First-principles data

Formula; Symmetry; Functional; Remark; Enthalpy of mixing ΔH_mix from the R3m end members TaMoS3Se and VMoS3Se [meV/atom]
TaVMo2S6Se2; Pm; PBEsol; doubtful: it includes the strain energy of another functional's geometry; 2.560